Calculated properties

ωB97M-V//r²SCAN+rVV10 predicts that the reaction B(CH3)3(g) → B(CH3)2* + CH3* (dissociative adsorption) at two neighbouring top atoms (bare C and bare C) on otherwise H-terminated diamond (111) surface (0.88 nm² cell) (remark: not checked against measurements; a structure isn't fully relaxed; its electronic state is in doubt) has an energy of adsorption before reaction, with negative values for bound states of -0.65 eV and a reaction energy relative to the separated reactants of -2.96 eV. RPBE//r²SCAN+rVV10 gives the reaction NH3(g) → NH2* + H* (dissociative adsorption; NH2 goes to the Ga atom and H to the N atom) at two top atoms that face each other across a trough (bare Ga and bare N) on unpassivated clean GaN(10-10) surface (1.32 nm² cell) (remark: not checked against measurements) an energy of adsorption before reaction, with negative values for bound states of -1.04 eV and a reaction energy relative to the separated reactants of -1.09 eV.